Relaxed structures from a DFT study of interstitial N in AlN (P63mc)

They can include metastable forms, forms that only their symmetry keeps from distorting, and reference structures, such as a clean host or a free molecule. Many lattices were held, and may come from another functional. Learned potentials proposed many of the starting structures, and made any amorphous part.

A supercell with the defect (36 Al and 37 N atoms, net moment 1 μB), relaxed in r2SCAN:
73
Lattice="-7.7678 -2.6908 -4.9789 7.7678 2.6908 -4.9789 4.6607 -8.0725 4.9789" pbc="T T T"
N -1.561 -0.897 -8.039
N 1.543 -0.895 -8.05
Al -0.007 -1.794 -7.472
N 1.531 -4.464 -5.552
N 4.638 -4.504 -5.589
N -3.142 -1.749 -5.574
N 0.029 -1.737 -5.57
N 3.089 -1.807 -5.541
N 4.678 0.907 -5.545
Al 1.545 -6.273 -4.974
Al 4.653 -6.282 -4.97
Al 3.119 -3.595 -4.965
Al -1.563 -0.907 -4.972
Al 1.573 -0.865 -4.957
Al 4.667 -0.902 -5.047
Al 6.213 1.808 -4.953
N -1.551 -4.154 -4.871
Al -3.247 -3.441 -4.833
Al 0.14 -3.433 -4.834
N 6.214 -3.661 -3.204
N -4.668 -6.275 -3.066
N -1.557 -6.349 -3.077
N 1.558 -6.268 -3.077
N 4.654 -6.294 -3.074
N 7.762 -6.271 -3.079
N 3.134 -3.585 -3.065
N -1.556 -0.899 -3.069
N 1.572 -0.878 -3.058
N 4.657 -0.888 -3.132
N 7.773 -0.882 -3.132
N -3.198 -3.532 -2.963
N 0.095 -3.522 -2.962
Al 6.215 -1.842 -2.776
Al -1.551 -4.475 -2.691
Al -3.129 -7.198 -2.49
Al 0.019 -7.186 -2.491
Al 3.102 -7.179 -2.478
Al 6.215 -7.175 -2.486
Al 4.678 -4.499 -2.499
Al 7.756 -4.484 -2.5
Al 3.131 -1.787 -2.484
Al 9.299 -1.784 -2.488
Al 4.659 0.886 -2.492
Al -4.699 -4.491 -2.446
Al 1.597 -4.485 -2.447
Al -3.119 -1.754 -2.442
Al 0.015 -1.744 -2.439
N 6.212 -2.287 -0.997
N -1.549 -4.491 -0.651
N -1.556 -9.856 -0.578
N 0.017 -7.166 -0.613
N 3.09 -7.194 -0.581
N 6.225 -7.167 -0.584
N 4.624 -4.557 -0.589
N 1.579 -4.487 -0.567
N 7.806 -4.545 -0.592
N 10.868 -4.478 -0.581
N 0 -1.759 -0.563
N 3.125 -1.778 -0.57
Al -1.558 -6.296 -0.098
Al 0.006 -3.58 -0.071
Al -0.02 -8.93 0.003
Al 1.554 -6.276 0.012
Al 4.638 -6.327 0.008
Al 7.789 -6.309 0.018
Al 6.213 -3.806 0.025
Al 3.121 -3.588 0.017
Al 1.549 -0.886 0.017
N 1.546 -6.273 1.915
N 4.651 -6.3 1.903
N 7.772 -6.287 1.906
Al 3.096 -7.177 2.501
Al 6.218 -7.164 2.504

A supercell with the defect (36 Al and 37 N atoms, net moment 1 μB), relaxed in HSE06:
73
Lattice="-7.7678 -2.6908 -4.9789 7.7678 2.6908 -4.9789 4.6607 -8.0725 4.9789" pbc="T T T"
N -1.561 -0.896 -8.039
N 1.543 -0.895 -8.049
Al -0.006 -1.794 -7.472
N 1.532 -4.463 -5.551
N 4.638 -4.503 -5.589
N -3.144 -1.747 -5.574
N 0.03 -1.734 -5.569
N 3.089 -1.806 -5.54
N 4.679 0.905 -5.545
Al 1.545 -6.273 -4.975
Al 4.653 -6.282 -4.97
Al 3.119 -3.595 -4.965
Al -1.563 -0.907 -4.972
Al 1.574 -0.863 -4.957
Al 4.667 -0.902 -5.046
Al 6.213 1.808 -4.952
N -1.551 -4.151 -4.889
Al -3.248 -3.438 -4.833
Al 0.141 -3.431 -4.834
N 6.214 -3.663 -3.203
N -4.668 -6.274 -3.066
N -1.557 -6.346 -3.08
N 1.558 -6.267 -3.077
N 4.654 -6.295 -3.075
N 7.763 -6.272 -3.08
N 3.133 -3.585 -3.065
N -1.556 -0.899 -3.069
N 1.572 -0.878 -3.058
N 4.658 -0.889 -3.13
N 7.772 -0.883 -3.13
N -3.195 -3.532 -2.964
N 0.093 -3.523 -2.963
Al 6.215 -1.845 -2.774
Al -1.551 -4.474 -2.688
Al -3.129 -7.198 -2.491
Al 0.019 -7.185 -2.492
Al 3.101 -7.179 -2.478
Al 6.215 -7.175 -2.486
Al 4.677 -4.5 -2.5
Al 7.756 -4.485 -2.501
Al 3.131 -1.787 -2.484
Al 9.299 -1.783 -2.488
Al 4.659 0.886 -2.492
Al -4.697 -4.49 -2.446
Al 1.596 -4.485 -2.447
Al -3.119 -1.754 -2.442
Al 0.015 -1.744 -2.439
N 6.212 -2.29 -0.991
N -1.556 -9.856 -0.577
N 0.016 -7.165 -0.614
N 3.088 -7.194 -0.581
N 6.225 -7.166 -0.584
N 4.622 -4.56 -0.589
N -1.549 -4.491 -0.649
N 1.578 -4.486 -0.566
N 7.808 -4.549 -0.592
N 10.868 -4.478 -0.58
N 0 -1.759 -0.562
N 3.125 -1.777 -0.57
Al -1.558 -6.296 -0.097
Al 0.005 -3.58 -0.069
Al -0.02 -8.929 0.003
Al 1.553 -6.275 0.012
Al 4.637 -6.328 0.007
Al 7.791 -6.31 0.018
Al 6.213 -3.815 0.022
Al 3.121 -3.588 0.017
Al 1.549 -0.886 0.017
N 1.546 -6.272 1.915
N 4.651 -6.3 1.903
N 7.771 -6.286 1.906
Al 3.096 -7.177 2.501
Al 6.218 -7.164 2.504

A supercell with the defect (36 Al and 37 N atoms, net moment 1 μB), relaxed in PBEsol:
73
Lattice="-7.7678 -2.6908 -4.9789 7.7678 2.6908 -4.9789 4.6607 -8.0725 4.9789" pbc="T T T"
N 1.544 -0.894 -8.05
N -1.561 -0.895 -8.038
Al -0.007 -1.793 -7.476
N 1.532 -4.464 -5.553
N 4.637 -4.505 -5.588
N -3.143 -1.749 -5.578
N 0.029 -1.734 -5.574
N 3.088 -1.808 -5.54
N 4.68 0.907 -5.545
Al 4.668 -0.903 -5.052
Al 1.546 -6.272 -4.976
Al 4.653 -6.282 -4.969
Al 3.119 -3.597 -4.964
Al -1.564 -0.91 -4.975
Al 1.574 -0.863 -4.957
Al 6.213 1.81 -4.952
N -1.551 -4.159 -4.861
Al -3.253 -3.439 -4.833
Al 0.146 -3.43 -4.834
N 6.214 -3.66 -3.205
N -1.558 -6.352 -3.073
N -4.668 -6.275 -3.066
N 1.558 -6.267 -3.079
N 4.655 -6.293 -3.072
N 7.763 -6.269 -3.079
N 3.134 -3.585 -3.064
N -1.556 -0.9 -3.071
N 1.572 -0.879 -3.058
N 4.656 -0.887 -3.136
N 7.774 -0.879 -3.136
N -3.196 -3.534 -2.959
N 0.094 -3.524 -2.958
Al 6.215 -1.84 -2.772
Al -1.551 -4.479 -2.688
Al -3.131 -7.201 -2.491
Al 0.02 -7.187 -2.492
Al 3.101 -7.178 -2.478
Al 6.215 -7.174 -2.487
Al 4.68 -4.496 -2.497
Al 7.754 -4.48 -2.499
Al 3.133 -1.787 -2.486
Al 9.297 -1.783 -2.489
Al 4.659 0.885 -2.496
Al -4.701 -4.494 -2.445
Al 1.6 -4.488 -2.447
Al -3.119 -1.751 -2.442
Al 0.014 -1.741 -2.44
N 6.212 -2.283 -0.991
N -1.549 -4.492 -0.658
N -1.555 -9.855 -0.577
N 0.019 -7.164 -0.613
N 3.087 -7.196 -0.581
N 6.226 -7.165 -0.585
N 4.621 -4.559 -0.588
N 1.579 -4.488 -0.565
N 7.809 -4.547 -0.591
N 10.868 -4.478 -0.581
N -0.001 -1.757 -0.562
N 3.125 -1.779 -0.572
Al -1.558 -6.295 -0.101
Al 0.005 -3.58 -0.075
Al -0.02 -8.928 0.003
Al 1.554 -6.276 0.014
Al 4.637 -6.33 0.007
Al 7.79 -6.31 0.018
Al 6.213 -3.81 0.026
Al 3.121 -3.587 0.016
Al 1.55 -0.886 0.016
N 1.546 -6.272 1.917
N 4.65 -6.302 1.903
N 7.771 -6.287 1.906
Al 3.095 -7.178 2.5
Al 6.217 -7.163 2.504

A supercell with the defect (36 Al and 37 N atoms, net moment 1 μB), relaxed in RPBE:
73
Lattice="-7.7678 -2.6908 -4.9789 7.7678 2.6908 -4.9789 4.6607 -8.0725 4.9789" pbc="T T T"
N 1.543 -0.894 -8.05
N -1.562 -0.896 -8.037
Al -0.007 -1.794 -7.476
N 1.532 -4.465 -5.553
N 4.637 -4.505 -5.589
N -3.143 -1.749 -5.578
N 0.029 -1.735 -5.574
N 3.087 -1.809 -5.539
N 4.679 0.908 -5.544
Al 4.667 -0.903 -5.052
Al 1.546 -6.272 -4.976
Al 4.653 -6.282 -4.969
Al 3.119 -3.597 -4.964
Al -1.564 -0.911 -4.975
Al 1.574 -0.864 -4.957
Al 6.213 1.81 -4.951
N -1.55 -4.154 -4.864
Al -3.254 -3.439 -4.832
Al 0.147 -3.43 -4.833
N 6.214 -3.662 -3.208
N -4.668 -6.275 -3.066
N -1.558 -6.35 -3.071
N 1.559 -6.267 -3.079
N 4.654 -6.294 -3.072
N 7.763 -6.27 -3.079
N 3.135 -3.585 -3.063
N -1.556 -0.901 -3.071
N 1.572 -0.879 -3.058
N 4.655 -0.886 -3.136
N 7.775 -0.879 -3.135
N -3.197 -3.534 -2.956
N 0.095 -3.524 -2.955
Al 6.215 -1.839 -2.781
Al -1.551 -4.478 -2.685
Al -3.131 -7.201 -2.492
Al 0.021 -7.187 -2.492
Al 3.101 -7.178 -2.477
Al 6.216 -7.175 -2.487
Al 4.68 -4.497 -2.497
Al 7.754 -4.48 -2.499
Al 3.133 -1.787 -2.486
Al 9.297 -1.783 -2.489
Al 4.658 0.885 -2.496
Al -4.702 -4.494 -2.445
Al 1.601 -4.488 -2.446
Al -3.119 -1.751 -2.442
Al 0.015 -1.741 -2.439
N 6.211 -2.285 -0.999
N -1.549 -4.491 -0.656
N -1.555 -9.855 -0.577
N 0.019 -7.164 -0.613
N 3.088 -7.197 -0.58
N 6.226 -7.166 -0.585
N 4.622 -4.559 -0.587
N 1.58 -4.488 -0.564
N 7.808 -4.546 -0.591
N 10.868 -4.478 -0.581
N -0.001 -1.757 -0.561
N 3.125 -1.78 -0.572
Al -1.558 -6.296 -0.104
Al 0.006 -3.58 -0.076
Al -0.02 -8.928 0.003
Al 1.555 -6.276 0.014
Al 4.638 -6.33 0.007
Al 7.789 -6.309 0.018
Al 6.213 -3.807 0.028
Al 3.121 -3.587 0.017
Al 1.55 -0.886 0.016
N 1.546 -6.272 1.917
N 4.65 -6.302 1.903
N 7.771 -6.286 1.906
Al 3.095 -7.178 2.5
Al 6.217 -7.163 2.504
